{"formula": "trigonal K3YU2O9", "sg": "P-3m1", "xc": "r²SCAN", "mh (∥ ab) [m0]": 2.7, "c-axis hole effective mass [m0]": 1.8}